Simulation summary

When NaBeVO4 (I-4) is calculated with r²SCAN, the formation energy is -2.62 eV/atom.
We ran r²SCAN on KSnVO5 (C2/c) and found that its formation energy is -2.26 eV/atom.
When TaNb4Sb4 (I4/m) is calculated with r²SCAN, the formation energy is -0.35 eV/atom.
We ran r²SCAN on AcOF (R-3m) and found that its formation energy is -4.13 eV/atom.
When Cs4SBrF (P2_1/m) is calculated with r2SCAN+rVV10, the formation energy is -1.88 eV/atom.
We ran r2SCAN+rVV10 on In3Te (P4/mmm) and found that its formation energy is -0.09 eV/atom.
When SrHg2O2Cl2 (P2_1/c) is calculated with r²SCAN, the formation energy is -1.49 eV/atom.
We ran r2SCAN+U+rVV10 on RbCoAlCl6 (C2) and found that its formation energy is -1.65 eV/atom.